MoHfC2 (No. 160), neutral C vacancy (V_C) by r²SCAN with the RPA's correction => formation energy of a neutral C vacancy including the random phase approximation correction 2.25 eV